When tetragonal LiTiO₂(1 0 0) surface in No. 141 (thickness t = 4.1 Å) is calculated with GGA-PBEsol (remark: doubtful: it includes the strain energy of another functional's geometry), the E_surf is 1.07 J/m2.

We ran SevenNet-0 (machine-learned potential) on the (010) surface of PtNiGe2 in Pmc21 (12.1 Å film) and found that its E_surf is 1.19 J/m2.

We ran GGA-PBE on rhombohedral LiMg₂(101̄0) surface in No. 155 (thickness t = 9.5 Å) and found that its E_surf is 0.67 J/m2.

When monoclinic RuNiGeSi(1 0 0) surface in No. 4 (thickness t = 4.7 Å) is calculated with GGA-PBEsol (remark: doubtful: it includes the strain energy of another functional's geometry), the E_surf is 1.74 J/m2.

When hexagonal YSi₂(112̄0) surface (thickness t = 4.1 Å) is calculated with PET-MAD-S 1.6 (machine-learned potential), the E_surf is 0.90 J/m2.

We ran PBE+U on the (100) surface of rutile VO2 in P42/mnm (11.4 Å film) (remark: doubtful: it includes the strain energy of another functional's geometry) and found that its E_surf is 0.62 J/m2.

We ran r²SCAN+rVV10 on antifluorite Ir₂P(1 1 1) surface (thickness t = 12.9 Å) (remark: doubtful: it includes the strain energy of another functional's geometry) and found that its E_surf is 2.39 J/m2.

When the (110) surface of Heusler VMn2Al in Fm-3m (4.1 Å film) is calculated with SevenNet-0 (machine-learned potential), the E_surf is 2.37 J/m2.

We ran GGA-PBEsol on trigonal ZrWC(112̄0) surface in No. 156 (thickness t = 7.8 Å) and found that its E_surf is 2.88 J/m2.

When the (100) surface of IrCoNiSi6 in Imm2 (3.8 Å film) is calculated with GGA-PBEsol, the E_surf is 1.70 J/m2.

We ran LDA on the (100) surface of AgCuAl in Imm2 (4.5 Å film) (remark: doubtful: it includes the strain energy of another functional's geometry) and found that its E_surf is 1.61 J/m2.

When cubic Ti(0 0 1) surface in No. 225 (thickness t = 8.2 Å) is calculated with r²SCAN, the E_surf is 1.74 J/m2. When Ti (phase not stated) is measured, the mean surface energy is 1.7 J/m² (high temperature, printed temperature unit doubtful).

When the (010) surface of Li2MnO2F in Cc (8.7 Å film) is calculated with GGA-PBEsol, the E_surf is 1.18 J/m2.

We ran GGA-PBEsol on orthorhombic HfTiSi₂(1 0 0) surface in No. 31 (thickness t = 7.4 Å) and found that its E_surf is 2.14 J/m2.

When the (001) surface of MgO in Fm-3m (10.6 Å film) is calculated with vdW-DF, the E_surf is 1.07 J/m2. Experiment gives it a surface energy of 1.2 J/m² ((001) face, extrapolated to 0 K).

We ran GGA-PBE on the (111) surface of MgIn3 in Pm-3m (5.4 Å film) and found that its E_surf is 0.40 J/m2.

When the (001) surface of Pd2SiGe in P21 (16.1 Å film) is calculated with GGA-PBE, the E_surf is 0.72 J/m2.

When the (0001) surface of trigonal Te in P3121 (8.0 Å film) is calculated with r²SCAN, the E_surf is 0.55 J/m2.

When the (110) surface of NbP in I41md (5.8 Å film) is calculated with LDA, the E_surf is 2.63 J/m2.

We ran SevenNet-0 (machine-learned potential) on tetragonal SnSi(1 0 0) surface in No. 119 (thickness t = 10.7 Å) and found that its E_surf is 0.25 J/m2.

We ran PBE+D3 on wurtzite ZnS(112̄0) surface in No. 186 (thickness t = 5.7 Å) (remark: doubtful: it includes the strain energy of another functional's geometry) and found that its E_surf is 0.77 J/m2.

When rutile-type IrO₂(1 0 0) surface (thickness t = 11.2 Å) is calculated with MACE-MPA-0 (machine-learned potential), the E_surf is 1.75 J/m2.

We ran SevenNet-l3i5 (machine-learned potential) on alpha-Ga₂O₃(0001) surface (thickness t = 6.7 Å) and found that its E_surf is 0.77 J/m2.

When tetragonal RuIrGaAl(1 1 0) surface in No. 99 (thickness t = 4.2 Å) is calculated with PET-OMat-S (machine-learned potential), the E_surf is 1.93 J/m2.